First-principles data

With r2SCAN + SOC, we obtain for p-type conduction in HgGa2Se2 (R-3m) a (S²σ/τ)_max at room temperature of 8.5 ×10¹⁰ W/(m K² s), a (S²σ/τ)_max at T = 600 K of 21 ×10¹⁰ W/(m K² s) and a (S²σ/τ)_max at T = 900 K of 42 ×10¹⁰ W/(m K² s).
With r2SCAN+rVV10, we obtain for Mg2ZnTe3 (Cc) an average on-site harmonic force constant for magnesium of 82 N/m, an average on-site harmonic force constant for zinc of 81 N/m and an average on-site harmonic force constant for tellurium of 103 N/m.
Calculations on Ag2HgSiTeS3 (Cm) with r2SCAN+rVV10 and r2SCAN (remark: signs depend on the cell's orientation) yield a piezoelectric strain constant d31 of 2.9 pC/N, a piezoelectric strain constant d32 of 0.6 pC/N, a piezoelectric strain constant d33 of -1.2 pC/N and a piezoelectric strain constant d35 of 0.9 pC/N.
Calculations on p-type conduction in PrBi2O4Cl (P4/mmm) with r2SCAN + SOC yield a Seebeck coefficient (1e+18 cm⁻³ doping, 300 K) of 599 μV K⁻¹, a Seebeck coefficient (1e+19 cm⁻³ doping, 300 K) of 402 μV K⁻¹, a Seebeck coefficient (1e+20 cm⁻³ doping, 300 K) of 213 μV K⁻¹ and a Seebeck coefficient (1e+21 cm⁻³ doping, 300 K) of 88 μV K⁻¹.
With r²SCAN, we obtain for beta′-Mg9Si5 (T/K = 600) a frequency at 50% cumulative lattice thermal conductivity for 100 nm grains of 65 1/cm and a frequency at 90% cumulative lattice thermal conductivity for 100 nm grains of 221 1/cm.
With r²SCAN, we obtain for Sr3AlSbO7 (I4mm) an electron Fröhlich coupling constant of 2.48, a polaron binding energy E_pol (electron) of 156 meV, an electron polaron effective mass of 0.94 m_e, a hole Fröhlich coupling constant of 4.43, a polaron binding energy for holes of 285 meV and a mean polar LO phonon energy of 61 meV.
With r²SCAN, we obtain for Mg(OH)F (Pnma) (remark: without LO-TO splitting) a highest Γ-point phonon frequency of 3813 1/cm.
Calculations on n-type carriers in vanadium pentoxide (Cmcm) with r2SCAN + SOC yield a Seebeck coefficient (1e+18 cm⁻³ doping, 900 K) of -793 μV K⁻¹, a Seebeck coefficient (1e+19 cm⁻³ doping, 900 K) of -594 μV K⁻¹, a Seebeck coefficient (1e+20 cm⁻³ doping, 900 K) of -396 μV K⁻¹ and a Seebeck coefficient (1e+21 cm⁻³ doping, 900 K) of -198 μV K⁻¹.
With r²SCAN, we obtain for Ba3Hf2O5S2 (I4/mmm) (T/K = 600) a median heat-carrier speed in the most thermally conductive direction of 2.0 km s⁻¹ and a median heat-carrier lifetime in the most thermally conductive direction of 2.9 ps.
Calculations on holes in K2Mg(CO3)2 (R-3m) with HSE06 + SOC yield a (S²σ/τ)_max at room temperature of 9.1 ×10¹⁰ W/(m K² s), a (S²σ/τ)_max at T = 600 K of 18 ×10¹⁰ W/(m K² s) and a (S²σ/τ)_max at T = 900 K of 27 ×10¹⁰ W/(m K² s).
Calculations on electrons in Cs2P3 (Fmmm) with r2SCAN + SOC (remark: The undoped crystal's own electrons and holes change the coefficient by 10 μV/K or more up to 10¹⁸ per cm³ at 900 K, and the second set's often at heavier doping and lower temperature too. Those values hang on the gap, and on giving electrons and holes the same relaxation time. r2SCAN usually makes a gap too narrow. HSE06 gives these bands a gap of 1.37 eV) yield a Seebeck coefficient (1e+18 cm⁻³ doping, 900 K) of -610 μV K⁻¹, a Seebeck coefficient (1e+19 cm⁻³ doping, 900 K) of -475 μV K⁻¹, a Seebeck coefficient (1e+20 cm⁻³ doping, 900 K) of -283 μV K⁻¹ and a Seebeck coefficient (1e+21 cm⁻³ doping, 900 K) of -110 μV K⁻¹.
Calculations on Cd2TeSe (P-4m2) with r2SCAN+rVV10 and r2SCAN yield a strongest IR peak position of 148 1/cm, a maximum IR mode intensity of 253 km/mol, a sum of IR intensities of 578 km/mol and a highest LO frequency of the IR-active modes of 191 1/cm. In the lab, CdSe0.5Te0.5 (alloy, wurtzite, P63mc) shows a zone-centre LO phonon of 157 cm⁻¹ (single crystal, 300 K, CdTe-like mode, average of A1 and E1, far-infrared reflectivity).